First-principles data

the study of adsorption in BEEF-vdW (on RPBE's structures) gives the (010) surface of STi₂Zr (space group Cmcm) a σ_BEEF-vdW(ΔE_ads(H)) of 0.10 eV.
r2SCAN+rVV10 gives half-Heusler BiPrPt an elastic shear modulus of 42 GPa and a tensile modulus of 109 GPa.
r²SCAN gives Zr3Ir2Zn (space group Pmma) an enthalpy of formation of -0.72 eV per atom.
HSE predicts that AgInSe₃Zn (space group C222₁) has a computed min. direct gap of 1.22 eV, a computed band-gap energy (incl. SOC) of 1.14 eV, a ρ of 5.50 g/cm³ and a decomposition energy ΔE_d (compound minus competing phases) of 16 meV per atom.
HSE gives ordered SrZr₀.₇₅Ti₀.₂₅O₃ (space group P1̄) a computed band-gap energy (incl. SOC) of 4.24 eV.
HSE gives Cu₃N₅Sr₆ (space group P4₂mc) a computed energy gap of 1.48 eV.
r2SCAN+rVV10 predicts that Au₅Pr₂Zn₅ (space group Cmmm) has an elastic shear modulus of 41 GPa and a tensile modulus of 110 GPa.
HSE gives spinel ZnGa2O4 (space group Fd-3m) a computed energy gap of 4.39 eV.
r²SCAN predicts that Ti₂W (space group P3̄m1) has an elastic shear modulus of 52 GPa and a tensile modulus of 141 GPa.
r²SCAN gives Ce₂Ga₃Sn₃ (space group Pmmm) an elastic shear modulus of 37 GPa and a tensile modulus of 92 GPa.
a search for surface states (r2SCAN) gives orthorhombic CaZrO3 (space group Pnma) (face: (0 0 1)) a computed part of the energy gap E_g taken up by surface states of 0.21 eV, a computed extent of occupied surface states into the band gap of 0.21 eV and a computed in-gap extent of unoccupied surface states below the bulk CBM of 0.00 eV.
r2SCAN+rVV10 predicts that BaCl₆Mg₂ (space group P3̄1m) has a net magnetic moment μ of 0.00 μB per atom.
HSE gives Ga₂In₆O₈Pt (space group Fm3̄m) a computed energy gap of 1.59 eV.
r²SCAN gives Cd₂CuGaS₃Se (space group Cm) a cell volume per atom of 22.6 Å³/atom.
HSE predicts that ordered Mg₀.₂Cd₀.₈O (space group P3m1) has a computed min. direct gap of 0.94 eV.
r²SCAN predicts that the (112̄0) surface of Mo₃Ta₄W₂ (space group P3̄m1) has a r²SCAN adsorption energy E_ads of molecularly adsorbed H₂O of -0.72 eV.